Simulation summary

Task: estimate the r2SCAN+rVV10 result for LaY₂Se₃ in P-3m1, trigonal.
Answer: volume 25.1 Å³/atom

Q: What does r2SCAN meta-GGA give for Sc₂ZrZn₃ in P4/mmm, tetragonal?
A: The average Bader volume of Sc is 12.2 Å^3, the average Bader volume of Zr is 17.3 Å^3 and the average Bader volume of Zn is 22.9 Å^3.

Q: What does r2SCAN meta-GGA give for Zr₁₂In₃Bi in Pmmm, orthorhombic?
A: The net spin moment μ_S from a spin-orbit calculation is 2.30 μB per formula unit.

Q: What does r2SCAN+U give for ZrV₃O₉ in Cc, monoclinic?
A: The stiffness coefficient c44 is 16.3 GPa, the stiffness coefficient c55 is 33.5 GPa, the stiffness coefficient c66 is 33.9 GPa, the stiffness coefficient c15 is -6.4 GPa, the stiffness coefficient c25 is 5.3 GPa and the stiffness coefficient c35 is 9.8 GPa.

Task: estimate the r2SCAN meta-GGA result for Fe₆RhIr in P4/mmm, tetragonal.
Answer: average Bader volume of Fe 11.1 Å^3, average Bader volume of Rh 16.5 Å^3 and average Bader volume of Ir 18.4 Å^3

Task: estimate the r2SCAN meta-GGA result for YNbC₂ in Pnma, orthorhombic.
Answer: N(E_F) 0.26 per eV per atom

Q: What does r2SCAN meta-GGA give for V2WCr in F-43m?
A: The D(E_F) with spin-orbit interaction is 0.99 per eV per atom and the atomization energy per atom with SOC is 5.07 eV per atom.

Q: What does r2SCAN+rVV10 give for CsRbSb₂Se₄ in C2, monoclinic?
A: The distance to the convex hull is 35 meV atom⁻¹, the cohesive energy is 3.05 eV per atom, the ρ_calc is 4.28 g/cc and the formation energy with SOC is -0.794 eV per atom.

Q: What does r2SCAN meta-GGA give for Ca₂AgZn₃ in Fmmm, orthorhombic?
A: The average partial charge on calcium by Bader partitioning is 1.39 e, the average partial charge on silver by Bader partitioning is -0.98 e and the average partial charge on zinc by Bader partitioning is -0.60 e.

Task: estimate the r2SCAN meta-GGA result for Sc₃Ag₂Zn in P-3m1, trigonal.
Answer: unscreened intraband plasma energy 4.29 eV, minimum Drude plasma frequency over polarization directions 3.97 eV, lowest-energy plasmon 11.94 eV, −ε_1/ε_2 at 633 nm 0.13, solar energy absorption of an opaque layer 45 % and daylight transmittance of a 10 nm film 44 %

Q: What does r2SCAN+rVV10 give for CuClF₄ in P2/c, monoclinic?
A: The electron effective mass m_e* at 14° from c is 21 m_e and the electron effective mass m_e* along the b direction is 33 m_e.

Task: estimate the r2SCAN+rVV10 result for ZrTe₃ in P2₁/m, monoclinic.
Answer: real part of the dielectric constant at a wavelength of 633 nm 4.3 and Im(ε) at 633 nm 8.3

Task: estimate the r2SCAN+rVV10 result for Na3Tl3SnCl8 in R-3m.
Answer: Cl 3p PDOS per atom integrated over occupied states 5.6 and normalized first moment of the occupied Cl 3p projected density of states about the VBM -2.47 eV

Task: estimate the r2SCAN+rVV10 result for Rb₃ScAs₂ in Ibam, orthorhombic.
Answer: hole effective mass along [001] 0.48 m_e, hole mass along the a-axis 0.80 m_e and effective mass of holes in the b direction 7.2 m_e

Task: estimate the r2SCAN+rVV10 shifted to the HSE06 gap result for K₃Er₂BiTe₆ in C2/m, monoclinic.
Answer: refractive index n for 589 nm light polarised normal to (001) 2.80, refractive index along the b axis at 589 nm 3.17 and real part of the refractive index for E ∥ a at 589 nm 3.17

Q: What does r2SCAN meta-GGA give for Bi₂Pd₃O₈ in C2/m, monoclinic?
A: The average Bader volume of Bi is 19.6 Å^3, the average Bader volume of Pd is 12.5 Å^3 and the average Bader volume of O is 12.8 Å^3.